Simulation summary

Compound	System	Method	Remark	Result
H substituting for one Co atom at a depth of 1.9 Å in Co/Si-terminated CoSi2(110)	vacancy formation included, H at the side of the vacancy	rev-vdW-DF2	this method missed its lab check on pure metals	substitution energy (H taken from gaseous ½ H2, Co returned to ferromagnetic solid Co) 2.29 eV; segregation energy (from the like site 3.8 Å deep, negative if this site is favored) -0.10 eV
Ta-substituted Ru(10-11) (one host atom replaced in the top layer)	-	r2SCAN+rVV10 on rescaled rev-vdW-DF2 geometries	the same calculation in rev-vdW-DF2 missed its lab check on pure metals	substitution energy (Ta taken from solid Ta, Ru returned to solid Ru) -0.99 eV; segregation energy (from the like site 4.4 Å deep, negative if this site is favored) -0.20 eV
Nb_Si in ScSi(010) (Sc-terminated, site depth 5.4 Å)	setting with b > a > c	BEEF-vdW on rescaled rev-vdW-DF2 geometries	the same calculation in rev-vdW-DF2 missed its lab check on pure metals	substitution energy (Nb taken from solid Nb, Si returned to solid Si) 3.59 eV
Sb substituting for one Ti atom 1.3 Å beneath the Si-terminated (021) surface of C49-TiSi2	setting a < c < b, Sb not retained on the lattice site	RPBE on rescaled rev-vdW-DF2 geometries	the same calculation in rev-vdW-DF2 missed its lab check on pure metals; the real surface would probably be partly covered by its own adatoms	substitution energy (Sb taken from gaseous SbH3 minus 3/2 H2, Ti returned to solid Ti) 1.17 eV